Calculated properties

1. Hf3Se4Te2 in P-3m1: r2SCAN+rVV10 lowest optical phonon at the zone centre (negative if imaginary) 17.52 cm⁻¹
2. PNO in I2_12_12_1: vdW-DF2 theoretical band gap 4.8 eV
3. Hg4SeTe3 in P-4m2: r²SCAN (remark: without LO-TO splitting) highest zone-center phonon 147 cm⁻¹
4. Na2TlInBr4 in P2/m: HSE06 lattice constant a 7.691 Å, lattice constant b 4.440 Å, lattice constant c 7.987 Å, density 4.402 g/cm³, mean distance to the nearest neighbour 3.116 Å, β of the conventional cell 108.7 °
5. ilmenite-type MgSnO3 in R-3: CAM-B3LYP theoretical band gap 7.6 eV; vs measured: MgSnO3 (phase not stated): optical gap = 3.38 eV (film, direct allowed, spray-deposited from 1:1 Mg:Sn solution, annealed at 500 C, Tauc plot)
6. BaAg2PtSi in I4mm: PBEsol bulk modulus 82 GPa
7. GaAl2P2Sb in Imm2: MVS hole mass (harmonic mean over directions) 0.300 m_e
8. C16 Zr2Fe: AM05 density of states within about 0.4 eV of the Fermi level 1.101 states/eV per atom